At the DD-r²SCANH level, Al6Ba4O12Se (space group I-43m) shows a calculated min. direct gap of 5.261 eV.
According to HSE06, 33R-CSi (space group R3m) has a calculated min. direct gap of 4.164 eV. Experimentally, CSi (3C, F-43m) has a smallest direct gap of 6.0 eV (298 K).
At the GW (G₀W₀@r²SCAN) level, Rb2KAg3Sb2 (space group R-3m) (-2% biaxial strain in the (10-10) plane) shows a calculated min. direct gap of 1.921 eV.
According to BEEF-vdW, BiBr6Cs2In (space group Fm-3m) has a calculated min. direct gap of 1.244 eV.
At the HISS level, BaSrHf2O6 (space group R3m) (on the lattice of BaSrTi2O6) shows a calculated min. direct gap of 6.336 eV.
According to HSE06+D3(BJ), C11H20N2O3 (space group P1) has a calculated min. direct gap of 6.389 eV.
According to RS-DDH, C14H14N4O6 (space group P-1) (at 1.5 GPa) has a calculated min. direct gap of 4.900 eV.
According to HSE06+D3(BJ), AgF6S16Sb (space group C2/c) (under 1 GPa) has a calculated min. direct gap of 3.640 eV.